DFT results

In experiments on NiTiO3 (R-3), the ordered moment is 2.3 μB (for Ni, neutron diffraction).
Q: What does DFT-PBEsol give for ilmenite nickel titanate (R-3, #148) (R-3 ordering, 25% unlike pairs)?
A: The largest atomic spin magnetic moment is 1.485 Bohr magnetons.

Q: What does r2SCAN+rVV10 give for triclinic ReTe2Cl12 (P-1, #2) (+2.4% uniaxial deformation along [001])?
A: The largest atomic spin magnetic moment is 2.396 Bohr magnetons, the elastic strain energy is 0.730 meV atom⁻¹ and the uniaxial stress (tension positive) is 0.475 GPa.